DFT results

Crystal; Space group; Case; Theory; Remark; Result; experimental value
PdNiCuIn₂; P3m1, No. 156; -; r2SCAN; -; E_form -0.23 eV per atom; -
Pd₄Si; P4/nbm, No. 125; (101) surface, 9.1 Å film; PBEsol; -; mean density of states in a window of roughly ±0.2 eV centred on E_F 0.446 states/eV per atom; -
TiRhZn; P3̄m1, No. 164; (112̄0) surface, 8.7 Å film; HSE06; doubtful: it includes the strain energy of another functional's geometry; surface energy 1.74 J m-2; -
La₅YSb₆; C2/m, No. 12; -; OFR2; -; mean density of states in a window of roughly ±0.4 eV centred on E_F 0.143 states/eV per atom; -
YScPd; P31m, No. 157; neutral Sc-on-Y antisite, 27-atom cell; PBEsol; -; mean density of states in a window of roughly ±0.4 eV centred on E_F 1.083 states/eV per atom; -
Mg₃HfAu₄; P4/mmm, No. 123; Li replacing Mg (site 1 of 2), 1 in 12; r2SCAN; -; mean density of states in a window of roughly ±0.4 eV centred on E_F 0.440 states/eV per atom; -
GeSi2; P21/m; (100) surface, 11.0 Å film, hydrogen-capped; HSE06; -; VBM depth below vacuum 5.25 eV; -
Ta₃Mo; Pmma, No. 51; neutral Ta vacancy defect (site 1 of 3), 32-atom cell, Mo-rich; SevenNet-0 (machine-learned potential); -; formation enthalpy 2.59 eV; -
monoclinic LaTaO4; P21/c; C substituting for O (site 3 of 4), 3.12% C; TASK; -; "net spin magnetisation per cell 2 Bohr magnetons; highest spin magnetic moment among all atomic sites 0.775 Bohr magnetons"; -
InSiTe₃; P3̄1m, No. 162; Ru replacing Te, 5.56% Ru; LDA; -; theoretical occupied-unoccupied gap 0.000 eV; -
Ca₂Pd₃Bi; R3̄m, No. 166; neutral Pd-on-Bi antisite, 24-atom cell, from the pure elements; PET-OMat-S (machine-learned potential); -; formation enthalpy -0.47 eV; -
Hf₂MnPd₉; P4/mmm, No. 123; neutral Pd vacancy defect (site 2 of 4), 24-atom cell; r2SCAN; -; "mean density of states in a window of roughly ±0.4 eV centred on E_F 0.379 states/eV per atom; spin polarization P close to the Fermi level 3.40 %; net spin magnetisation per cell 9.012 Bohr magnetons; highest spin magnetic moment among all atomic sites 4.382 Bohr magnetons"; -
1T-PdSe₂; -; Pt replacing Pd, 1 in 9; rVV10; -; substitution energy -0.26 eV; -
In₃Ga₂Al₃As₈; P222, No. 16; neutral As vacancy defect (next to 2 Al, 1 Ga and 1 In), 32-atom cell; r2SCAN+D3(BJ)-ATM; doubtful; "net spin magnetisation per cell 0.333 Bohr magnetons; highest spin magnetic moment among all atomic sites 0.049 Bohr magnetons"; -
ScGaAl2O6; P-3m1; (10-10) surface, 8.2 Å film; HSE06; -; VBM depth below vacuum 7.22 eV; -
Ni₃AuZn₂; P4/mmm, No. 123; -; PET-OMat-S (machine-learned potential); without LO-TO splitting; highest optical phonon frequency at Γ 233 cm-1; -
anorpiment (As₂S₃); P1̄, No. 2; Br replacing S (site 5 of 6), 1 in 24; r2SCAN+D3(BJ)-ATM; -; "net spin magnetisation per cell 1 Bohr magnetons; highest spin magnetic moment among all atomic sites 0.289 Bohr magnetons"; -
SrHfO3; R-3c; neutral Hf-on-Sr antisite, 40-atom cell; HSE06; -; "theoretical largest energy gap near the Fermi level 4.006 eV; theoretical occupied-unoccupied gap 1.825 eV"; undoped SrHfO3 (cubic perovskite, Pm-3m): band gap 6.1 eV
PdNb₂S₆; C2/m, No. 12; neutral interstitial Pd, 27-atom cell; PBEsol+DMFT; -; "maximum PM-phase persistent d-shell moment 0.173 Bohr magnetons; max. instantaneous d moment 1.647 Bohr magnetons"; -
In₇GaSe₄S₄; P3m1, No. 156; I replacing S (site 2 of 4), 1 in 12; r2SCAN+D3(BJ); -; "lattice parameter a 3.925 Å; c-axis length 33.36 Å; average nearest-neighbor distance at the 3-coordinate dopant site 2.984 Å; relative variation of the volume per atom 1.650 %"; -
Ta4VGe3; I4/mcm; (101) surface, 11.1 Å film; r2SCAN+SOC; doubtful: it includes the strain energy of another functional's geometry; surface energy 2.04 J m-2; -
Pd₅Se; C2/m, No. 12; -; PBEsol; -; bulk modulus B 177 GPa; -
BiSb₃Se₄Te₂; Cm, No. 8; -; rev-vdW-DF2; -; atomic volume 29.4 Å^3/atom; -
BaLaAsSe; R3m, No. 160; -; MACE-MPA-0 (machine-learned potential); -; bulk modulus B 49 GPa; -